Computed values

B2GP-PLYP-D3(BJ)//ωB97X-D3(BJ) gives the gas-phase ion-pair formation e⁻ + GaH2(NHtBu) → GaH2⁻ + NHtBu⁺ (rearranged) + e⁻ (remark: not checked against measurements) a reaction threshold energy from thermochemistry at 0 K of 7.64 eV.
r2SCAN-D4//ωB97X-D3(BJ) gives the gas-phase dissociative electron attachment e⁻ + SiH3(iPr) → SiH3⁻ + iPr (remark: not checked against measurements) a reaction threshold energy from thermochemistry at 0 K of 1.78 eV.
B2GP-PLYP-D3(BJ)//ωB97X-D3(BJ) gives the electron-attachment-induced cleavage of vapor-phase SnH3I into neutral SnH3 and the atomic iodine anion (remark: not checked against measurements) a reaction threshold energy from thermochemistry at 0 K of -0.11 eV.
ωB97M-V//ωB97X-D3(BJ) gives the gas-phase dissociative ionization e⁻ + InMe(OMe)2 → In(OMe)2⁺ + CH3 + 2 e⁻ (remark: not checked against measurements) a reaction threshold energy from thermochemistry at 0 K of 10.08 eV.
r2SCAN-D4//ωB97X-D3(BJ) gives electron-impact cracking of BF(OH)2 gas to B(OH)2⁺ + F + 2e⁻ (remark: not checked against measurements) a reaction threshold energy from thermochemistry at 0 K of 13.96 eV.
r2SCAN-D4//ωB97X-D3(BJ) predicts that the process e⁻ + AlCl(SH) → AlCl + SH⁻ (dissociative attachment, gas phase) (remark: not checked against measurements) has a reaction threshold energy from thermochemistry at 0 K of 0.09 eV.
r2SCAN-D4//ωB97X-D3(BJ) predicts that the gas-phase dissociative electron attachment e⁻ + Ti(OMe) → Ti + OCH3⁻ (remark: not checked against measurements; a ground state's spin is unsure) has a reaction threshold energy from thermochemistry at 0 K of 3.14 eV.
CCSD(T)//ωB97X-D3(BJ) gives the gas-phase dissociative electron attachment e⁻ + Si(vinyl)3 → Si(vinyl)2 + C2H3⁻ (remark: not checked against measurements) a reaction threshold energy from thermochemistry at 0 K of 2.27 eV.
r2SCAN-D4//ωB97X-D3(BJ) predicts that the gas-phase dissociative electron attachment e⁻ + WCl5(NHMe2) → WCl4(NHMe2)⁻ + Cl (remark: not checked against measurements) has a reaction threshold energy from thermochemistry at 0 K of 1.07 eV.
B2GP-PLYP-D3(BJ)//ωB97X-D3(BJ) predicts that the gas-phase dissociative ionization e⁻ + AlMe → Al⁺ + CH3 + 2 e⁻ (remark: not checked against measurements) has a reaction threshold energy from thermochemistry at 0 K of 8.85 eV.
PBE0-D3(BJ)//ωB97X-D3(BJ) gives the gas-phase dissociative electron attachment e⁻ + TeH(OEt) → Te(OEt) + H⁻ (remark: not checked against measurements) a reaction threshold energy from thermochemistry at 0 K of 1.97 eV.
PBE0-D3(BJ)//ωB97X-D3(BJ) predicts that the gas-phase ion-pair formation e⁻ + Ge(OEt) → Ge⁻ + OEt⁺ (rearranged) + e⁻ (remark: not checked against measurements) has a reaction threshold energy from thermochemistry at 0 K of 8.63 eV.
PBE0-D3(BJ)//ωB97X-D3(BJ) gives the gas-phase electron-impact dissociative ionization RuO3F + e⁻ → O⁺ + RuO2F + 2e⁻ (remark: not checked against measurements) a reaction threshold energy from thermochemistry at 0 K of 17.03 eV.
PBE0-D3(BJ)//ωB97X-D3(BJ) gives the gas-phase dissociative ionization e⁻ + Ge(vinyl)2 → Ge(vinyl)⁺ + C2H3 + 2 e⁻ (remark: not checked against measurements) a reaction threshold energy from thermochemistry at 0 K of 10.01 eV.
ωB97M-V//ωB97X-D3(BJ) predicts that the gas-phase dissociative electron attachment e⁻ + AlMe(NH2)2 → Al(NH2)2 + CH3⁻ (remark: not checked against measurements) has a reaction threshold energy from thermochemistry at 0 K of 3.72 eV.
B2GP-PLYP-D3(BJ)//ωB97X-D3(BJ) gives the gas-phase dissociative electron attachment e⁻ + AlH(NiPr2) → Al(NiPr2) + H⁻ (remark: not checked against measurements) a reaction threshold energy from thermochemistry at 0 K of 1.21 eV.
r2SCAN-D4//ωB97X-D3(BJ) predicts that the electron-induced dipolar dissociation of gaseous IrFCl3 into Cl⁻ and IrFCl2⁺ (remark: not checked against measurements; a ground state's spin is unsure) has a reaction threshold energy from thermochemistry at 0 K of 8.83 eV.
CCSD(T)//ωB97X-D3(BJ) gives the capture of a free electron by vapor-phase Mo(OH)4 with dissociation to Mo(OH)3⁻ + OH (remark: not checked against measurements; spin-contaminated) a reaction threshold energy from thermochemistry at 0 K of 2.73 eV.
PBE0-D3(BJ)//ωB97X-D3(BJ) predicts that the gas-phase dissociative ionization e⁻ + Ni(EtCp)F → NiF⁺ + EtCp + 2 e⁻ (remark: not checked against measurements) has a reaction threshold energy from thermochemistry at 0 K of 12.75 eV.
ωB97M-V//ωB97X-D3(BJ) predicts that the gas-phase dissociative ionization e⁻ + WOF4(OMe2) → WOF3(OMe2) + F⁺ + 2 e⁻ (remark: not checked against measurements) has a reaction threshold energy from thermochemistry at 0 K of 22.48 eV.
PBE0-D3(BJ)//ωB97X-D3(BJ) predicts that the gas-phase ion-pair formation e⁻ + Zn(OMe)2 → Zn(OMe)⁻ + OCH3⁺ (rearranged) + e⁻ (remark: not checked against measurements) has a reaction threshold energy from thermochemistry at 0 K of 9.06 eV.
r2SCAN-D4//ωB97X-D3(BJ) gives the gas-phase ion-pair formation e⁻ + ZrHCl → ZrH⁺ + Cl⁻ + e⁻ (remark: not checked against measurements) a reaction threshold energy from thermochemistry at 0 K of 8.40 eV.
r2SCAN-D4//ωB97X-D3(BJ) predicts that the gas-phase dissociative ionization e⁻ + Cr(acac)2 → Cr(acac) + acac⁺ (rearranged) + 2 e⁻ (acac: acetylacetonato) (remark: not checked against measurements) has a reaction threshold energy from thermochemistry at 0 K of 13.84 eV.
CCSD(T)//ωB97X-D3(BJ) predicts that electron-impact cracking of SiHBrI2 gas to SiHBrI⁺ + I + 2e⁻ (remark: not checked against measurements) has a reaction threshold energy from thermochemistry at 0 K of 10.43 eV.
ωB97M-V//ωB97X-D3(BJ) predicts that the electron-attachment-induced cleavage of vapor-phase In(O)H into neutral InH and the atomic oxygen anion (remark: not checked against measurements) has a reaction threshold energy from thermochemistry at 0 K of 1.77 eV.
B2GP-PLYP-D3(BJ)//ωB97X-D3(BJ) gives the gas-phase dissociative electron attachment e⁻ + PtH → Pt + H⁻ (remark: not checked against measurements; a ground state's spin is unsure) a reaction threshold energy from thermochemistry at 0 K of 2.87 eV.
r2SCAN-D4//ωB97X-D3(BJ) gives the gas-phase dissociative electron attachment e⁻ + tBuCHO → (CH3)2CCHO + CH3⁻ (parent molecule: 2,2-dimethylpropanal) (remark: not checked against measurements) a reaction threshold energy from thermochemistry at 0 K of 2.83 eV.
PBE0-D3(BJ)//ωB97X-D3(BJ) gives the gas-phase ion-pair formation e⁻ + AlMe(NH2)2 → Al(NH2)2⁺ + CH3⁻ + e⁻ (remark: not checked against measurements) a reaction threshold energy from thermochemistry at 0 K of 10.27 eV.
ωB97M-V//ωB97X-D3(BJ) gives the gas-phase dissociative ionization e⁻ + Hf(NMe2)(OEt) → Hf(OEt)⁺ + NMe2 + 2 e⁻ (remark: not checked against measurements) a reaction threshold energy from thermochemistry at 0 K of 9.83 eV.
ωB97M-V//ωB97X-D3(BJ) predicts that the reaction Co(SiH3)(CO)3(g) + e⁻ → Co(SiH3)(CO)2⁺(g, rearranged) + CO(g) + 2e⁻ (remark: not checked against measurements; far from the other functionals; the double hybrid and the other functionals disagree) has a reaction threshold energy from thermochemistry at 0 K of 8.15 eV.
CCSD(T)//ωB97X-D3(BJ) predicts that the process e⁻ + CF3CF=CHF → CHFCFCF2⁻ + F (DEA, gas phase) (parent molecule: (Z)-1,2,3,3,3-pentafluoropropene) (remark: not checked against measurements) has a reaction threshold energy from thermochemistry at 0 K of 3.68 eV.
CCSD(T)//ωB97X-D3(BJ) gives the gas-phase electron-impact dissociative ionization AlH + e⁻ → H⁺ + Al + 2e⁻ (remark: not checked against measurements) a reaction threshold energy from thermochemistry at 0 K of 16.66 eV.